Calculations on Cd2SnSe3S [Cm, #8] (+2.4% uniaxial strain along [001]) with DFT (r2SCAN) yield a hole mass (harmonic mean over directions) of 0.430 m_e, an energy relative to the unstrained cell of 1.859 meV/atom and a uniaxial stress, positive in tension of 0.929 GPa.
Calculations on Mn3Co4Ga [P4/mmm, #123] with DFT-PBEsol yield a density of states within about 0.2 eV of the Fermi level of 0.710 states/eV per atom, a spin polarisation near the Fermi level of 86.37 % and a largest spin moment on one atom of 2.724 μB.
Calculations on VPt4SSe9 [P3m1, #156] with r²SCAN+rVV10 yield a lattice constant a of 3.692 Å, a lattice constant c of 26.55 Å, a density of 8.340 g/cm³ and a mean distance to the nearest neighbour of 2.501 Å.
With PBEsol+SOC, we obtain for Fe4IrAl5 [P4/mmm, #123] a density of states within about 0.2 eV of the Fermi level of 0.870 states/eV per atom, a largest spin moment on one atom of 0.765 μB and a largest orbital moment on one atom, in size of 0.052 μB.